Within DFT-PBEsol, Ba2Fe2OSe2H2 (I4/mmm) (remark: without LO-TO splitting) is found to have a highest zone-center phonon of 883 cm-1.